{"compound": "Fe3RhSi4", "space_group": "R3", "method": "PET-OMat-S (machine-learned potential)", "volume [Å³/atom]": 11.6}